| Compound | Symmetry | Theory | Result |
|---|---|---|---|
| RbAcSiSe₄ | P2₁/m | HSE | calculated smallest direct gap 3.20 eV |
| Sr₃AlHO₄ | I4/mcm | HSE | calculated smallest direct gap 6.06 eV |
| RbPSe₂ | Imm2 | HSE | calculated smallest direct gap 2.20 eV; crystal density 2.62 g/cm3; energy relative to competing phases 206 meV per atom |
| Hg₃Cl₂ | I4/mmm | HSE | calculated smallest direct gap 2.44 eV |